DFT results

We ran PBEsol on the B_Si defect in NbSiC2 [R3m] (on 1 of 7 sublattice sites) and found that its D(E) averaged from about 0.4 eV below to about 0.4 eV above E_F is 0.383 states/eV per atom.
When the Nb_W defect in a sheet of WTe2 (tungsten telluride) (12.5% Nb substitution) is calculated with PBE, the D(E) averaged from about 0.4 eV below to about 0.4 eV above E_F is 0.245 states/eV per atom.
We ran PBEsol on Ru5Rh2 [C2/m] and found that its D(E) averaged from about 0.4 eV below to about 0.4 eV above E_F is 1.047 states/eV per atom.
When a neutral Bi-on-Au antisite in Au2Bi [Fd-3m] (24-atom cell) is calculated with optB88-vdW (remark: doubtful), the D(E) averaged from about 0.4 eV below to about 0.4 eV above E_F is 0.362 states/eV per atom.
When a vanadium substitutional on rhenium in WReO6 [P4/mmm] (on 1 of 4 sublattice sites) is calculated with PBEsol, the D(E) averaged from about 0.4 eV below to about 0.4 eV above E_F is 0.125 states/eV per atom.
We ran rSCAN on the Nb_i^{×} defect in NbMoGe4 [Pmc21] (24 atoms per supercell) and found that its D(E) averaged from about 0.4 eV below to about 0.4 eV above E_F is 0.246 states/eV per atom.
We ran PBEsol on the Ti_Y defect in YSc2N3 [P-3m1] (on 1 of 6 sublattice sites) and found that its D(E) averaged from about 0.4 eV below to about 0.4 eV above E_F is 0.072 states/eV per atom.
We ran PBE+D3 on the V_Si^{×} defect (next to 4 Si) in CSi3 [P-4m2] (32 atoms per supercell) and found that its D(E) averaged from about 0.4 eV below to about 0.4 eV above E_F is 0.101 states/eV per atom.